DFT results

When the (101) Al2CoFe surface (P4/mmm, No. 123) is calculated with DFT-r2SCAN, the workfunction is 4.13 eV.
When the (111) Pd4CaSi2 surface (P4_2/mnm, No. 136) is calculated with DFT-r2SCAN, the workfunction is 3.84 eV.
We ran DFT-r2SCAN on the (110) PtPdCo6 surface (Fm-3m, No. 225) and found that its workfunction is 4.59 eV.
We ran DFT-r2SCAN on the (102) Pd6NiSb surface (P4/nmm, No. 129) and found that its workfunction is 4.58 eV.
When the (011) MnP-type PtGe surface (Pnma, No. 62) is calculated with DFT-PBEsol, the workfunction is 4.75 eV.
When the (112) GaNi6Co surface (P4/mmm, No. 123) is calculated with DFT-r2SCAN, the workfunction is 4.54 eV.
We ran DFT-r2SCAN on the (010) surface of VB4 (Pnnm) and found that its workfunction is 5.39 eV.
When the (001) surface of TaFeC (P4/mmm) is calculated with DFT-r2SCAN, the workfunction is 4.00 eV.
We ran DFT-r2SCAN on the (110) surface of Ti2Mn2FeAl (Cmcm) and found that its workfunction is 4.18 eV.
When the (01-11) Cr2NbC2 surface (P-3m1, No. 164) is calculated with DFT-r2SCAN, the workfunction is 3.93 eV.
When the (001) Pd4Ni2Sc surface (P2_1/m, No. 11) is calculated with DFT-r2SCAN, the workfunction is 4.72 eV.
We ran DFT-r2SCAN on the (11-23) IrTeO6 surface (R-3, No. 148) and found that its workfunction is 6.84 eV.
When the (111) SnV3C surface (Pm-3m, No. 221) is calculated with DFT-r2SCAN, the workfunction is 4.63 eV.
When the (10-12) hexagonal epsilon-NbN surface is calculated with DFT-r2SCAN, the workfunction is 3.73 eV. Experimentally, NbN (phase not stated) has a work function of 3.92 eV.
When the (210) AlNb3 surface (P4_2/n, No. 86) is calculated with DFT-r2SCAN, the workfunction is 3.99 eV.
We ran DFT-r2SCAN on the (100) MnSc3C4 surface (Immm, No. 71) and found that its workfunction is 3.58 eV.
When the (010) NiMn2Sb surface (Pmn2_1, No. 31) is calculated with DFT-r2SCAN, the workfunction is 4.15 eV.
We ran r2SCAN+rVV10 on the (011) Fe2Ge surface (Pbcm, No. 57) and found that its workfunction is 4.63 eV.
We ran DFT-r2SCAN on the (131) surface of Co8NiGe (Cmmm) and found that its workfunction is 4.67 eV.
We ran DFT-r2SCAN on the (110) CrCo2Si surface (Fm-3m, No. 225) and found that its workfunction is 4.64 eV.
When the (211) AlFe3 surface (Pm-3n, No. 223) is calculated with DFT-r2SCAN, the workfunction is 4.26 eV.
When the (010) AuTh5SiAs3 surface (Imm2, No. 44) is calculated with r2SCAN+rVV10, the workfunction is 3.43 eV.
When the (011) Bi3Ti3Cs surface (Immm, No. 71) is calculated with DFT-r2SCAN, the workfunction is 3.75 eV.
When the (110) Pd6VHf surface (Fm-3m, No. 225) is calculated with DFT-r2SCAN, the workfunction is 4.27 eV.
We ran DFT-r2SCAN on the (130) In3Mg2Ba3 surface (Cmcm, No. 63) and found that its workfunction is 2.71 eV.
When the (0001) surface of La2Th3 (R-3m) is calculated with r2SCAN+rVV10, the workfunction is 3.46 eV.
When the (111) surface of Mo2CrB2 (P4/mbm) (no spin) is calculated with DFT-PBEsol, the workfunction is 4.86 eV.
We ran DFT-r2SCAN on the (110) Mo4CP2 surface (Pbam, No. 55) and found that its workfunction is 4.81 eV.
We ran DFT-r2SCAN on the (001) V8CuO20 surface (P-1, No. 2) and found that its workfunction is 5.25 eV.
When the (001) Ni4Ca3B4N3 surface (I4/mmm, No. 139) (NM calculation) is calculated with DFT-r2SCAN, the workfunction is 1.75 eV.
When the (210) full-Heusler AlTiMn2 surface is calculated with DFT-r2SCAN, the workfunction is 3.87 eV.
When the (111) NiP surface (Pbca, No. 61) (NM calculation) is calculated with DFT-r2SCAN, the workfunction is 5.12 eV.